Simulation summary

Mg4Rh2NiAu in R-3m by SevenNet-0 (machine-learned potential) => lowest Γ-point phonon frequency excluding acoustic modes (imaginary reported as negative) 73.44 cm-1